Calculated properties

a free-standing (111) film of 5 cation layers cut from monoclinic (P21/c) HfO2 (with 1 H2O taken up on each face per 49 Å² cell) was studied in one-shot HSE06 on r²SCAN+rVV10 orbitals and geometries (remark: not checked against measurements; sensitive to the arrangement of H; the k-mesh can miss a band edge), where its electron affinity from the bulk CBM, averaged over both surfaces equals 2.10 eV.
Interstitial Cu in beta-Ga2O3 in C2/m was studied in r²SCAN with HSE06 band edges (remark: a lower state may be missing; less sure for a partly filled d or f shell; the host's gap may be too narrow), where its double donor level (+1/+2) above E_v equals 1.29 eV and its double donor level (+1/+2) below E_c equals 2.90 eV.
Within transition-state theory on r²SCAN+rVV10, the reaction Ru(tmm)(CO)3 → Ru(tmm)(CO)2* + CO (Ru(tmm)(CO)3 = tricarbonyl(trimethylenemethane)ruthenium) at a full inhibitor layer of (dimethylamino)dimethyl(octyl)silane (bound by SiMe2(nOct)(NMe2) + H* → SiC10H23* + C2H7N; 0.7 per nm²) on methylated a-SiO2 (SiOCH model) with 2.8 Si-CH3 and 1.4 OH per nm² (surface cell area 1.45 nm², p = 10 Pa) (remark: not checked against measurements; one patch of a glass that a learned potential made; the slab may have a lower form; with estimated vibrations) is found to have a log10 of the net rate per site in s⁻¹ at 150 °C, for this reaction in the absence of competing ones of -18.4, a log10 of the net rate per site in s⁻¹ at 250 °C, for this reaction in the absence of competing ones of -15.0 and a log10 of the net rate per site in s⁻¹ at 350 °C, for this reaction in the absence of competing ones of -12.7.
Interstitial Cl in InAl7N8 in Cm (an ordered alloy) was studied in r²SCAN (remark: the spin is unsure; a lower state may be missing), where its unpaired electron number in the q = +1 state equals 0.0, its unpaired electron number in the q = 0 state equals 1, its unpaired electron number in the q = -1 state equals 0.0 and its Cl site-projected magnetic moment inside the PAW augmentation sphere, defect charge 0 equals 0.15 μB.
The initial uptake of tetrakis(dimethylamido)molybdenum after the inhibitor acetylacetone (enol) (100 Pa; a full layer wherever it stays) on bare W(110) vs. amorphous Si3N4, NH2 and NH densities 4.3 and 4.3 nm⁻² (precursor pressure at the surface 10 Pa) was studied in transition-state theory on optB88-vdW//r²SCAN+rVV10 (no better than guessing on published processes) (remark: r2SCAN+rVV10 missed its lab check on sticking probabilities; first steps on ideal surfaces, not a film's selectivity; one patch of a glass that a learned potential made; the limits are for a further step that takes 1 s or no time; the reference surface relaxed to a lower form; the slab has a lower form; this approach missed its lab check on selectivity), where its lower limit of log10 of the uptake-rate ratio W(110)/Si3N4 at 150 °C equals 37.9, its lower limit of log10 of the uptake-rate ratio W(110)/Si3N4 at 250 °C equals 30.0, its lower limit of log10 of the uptake-rate ratio W(110)/Si3N4 at 350 °C equals 24.7, its upper bound of log_10(r_W(110)/r_Si3N4), r = uptake rate, at 150 °C equals 60.1, its upper bound of log_10(r_W(110)/r_Si3N4), r = uptake rate, at 250 °C equals 47.9 and its upper bound of log_10(r_W(110)/r_Si3N4), r = uptake rate, at 350 °C equals 39.7.
Within HSE06 on r²SCAN geometries, Ge-substituted GaN (P63mc, Ga-site dopant fraction 2.78%, dopant concentration 1.2×10²¹ cm⁻³) (periodic dopants in the neutral charge state, lattice vectors of the r2SCAN-relaxed undoped host, spin-orbit effects omitted) (remark: this method missed its lab check) is found to have a Fermi energy referenced to the VBM of 4.385 eV, an absorption-edge blueshift of 1.386 eV, an optical m* for n-type carriers of 0.436 m0 and a ħω_p of 1.97 eV.
Within rev-vdW-DF2//r²SCAN+rVV10, the reaction Mo(cht)(CO)3 → C10H7MoO3* + H* (by C-H scission, on the surface's metal atoms; Mo(cht)(CO)3 = tricarbonyl(cycloheptatriene)molybdenum) at a full inhibitor layer of butanethiol (bound by BuSH → C4H9S* + ½ H2; 5.6 per nm²) on clean (100) surface of TiN (slab cell with a surface area of 1.78 nm²) (remark: not checked against measurements; from a constrained structure, not a true saddle; its electronic state is in doubt; other bonds change too; the inhibitors move aside, over an unknown barrier; the reference layer relaxed to a lower form) is found to have an activation energy E_a referenced to the adsorbed state of 7.26 eV.
Within HSE06 (relaxed in HSE06) + transition-state theory with r²SCAN prefactors, oxygen vacancy (V_O) in amorphous indium gallium zinc oxide with In:Ga:Zn = 2:1:3 (independent structural model 3 with 162 atoms) (remark: a learned potential made the glass; not checked against measurements; a lower path may be missing) is found to have an E_a from an Arrhenius fit of the defect diffusivity over 100–400 °C, charge state +2 of 1.41 eV and a log D_0 (base 10, D_0 in cm²/s) from the Arrhenius relation D = D_0 exp(-E_a/kT), q = +2, 100 to 400 °C of -0.8.
Within B2GP-PLYP-D3(BJ)//ωB97X-D3(BJ), gaseous MnH(CO)2 (name: dicarbonylhydridomanganese) (remark: not checked against measurements; spin-contaminated) is found to have a vertical detachment energy of the anion of 1.71 eV.
Within r²SCAN molecular dynamics, one impact of a neutral 75 eV Ar atom on bare Si(100)-p(2×2) surface with asymmetric dimers (impact along the surface normal, target point offset 0.1 Å from the highest Si, initial lateral distances 0.10 Å to top Si and 1.82 Å to subsurface Si (1.4 Å deep), substrate temperature 0 K, depths referenced to the highest host atom, positive inward) (remark: one trajectory, not a mean) is found to have a potential energy gain after 0.7 fs of 0.02 eV, a potential energy gain after 4.1 fs of 0.19 eV, a potential energy gain after 7.5 fs of 1.12 eV, a potential energy gain after 11 fs of 3.98 eV, a potential energy gain after 14.7 fs of 23.51 eV and a potential energy gain after 16.4 fs of 29.70 eV.
A C atom (bonded to 3 H and C; one of 2 alike) of intact adsorbed acetylacetone (enol) on bare InP (110) substrate (adsorbed at a surface density of 0.68 × 10¹⁴ per cm²) was studied in PBEsol ΔSCF on r²SCAN+rVV10 geometries (remark: not checked against measurements), where its shift in carbon 1s binding energy from that of carbon bonded to 3 H and one C and lying 1.50 Å from its heavy neighbour in gaseous acetylacetone (Hacac) equals -0.53 eV.
Within HSE06 + transition-state theory with r²SCAN prefactors, a-In-Ga-Zn-O (In:Ga:Zn = 4:1:1) containing an H_i defect (independent structural model 5 with 174 atoms) (remark: a learned potential made the glass; the activation energy is too high, to judge by measurements) is found to have an E_a from an Arrhenius fit of the defect diffusivity over 100–400 °C, charge state +1 of 1.29 eV and a log D_0 (base 10, D_0 in cm²/s) from the Arrhenius relation D = D_0 exp(-E_a/kT), q = +1, 100 to 400 °C of -2.2.